low-density amorphous structure of InGaZnO4 at 5.24 grams per cubic centimetre, H atom (neighbours Zn at 1.74 Å (which has 4 O); nearest O at 2.22 and 2.39 Å) with the most spin in its sphere at interstitial H (charge 0; as H on metal; nearest metals Zn at 1.7 Å, Zn at 2.3 Å, Zn at 2.9 Å, Ga at 3.1 Å and In at 3.4 Å) / LAK on r2SCAN geometries (remark: a learned potential made the glass; this form is never the stable one in HSE06) / ¹H Fermi contact hyperfine coupling 1043 MHz / ¹H HFCC (smallest-magnitude principal component) 1041 MHz / principal hyperfine parameter A_ii of ¹H (second largest in magnitude) 1044 MHz / strongest principal hyperfine coupling to the hydrogen-1 nucleus 1045 MHz